PbSnS₂ in P6₃mc, #186 | PBE0 | theoretical band gap: 1.78 eV [experiment: PbSnS2 (Pnma): optical gap 1.05 eV]
ZrPt₂S₅Se in P3m1, #156, on the lattice of TiPt2S5Se | HISS | theoretical band gap: 0.93 eV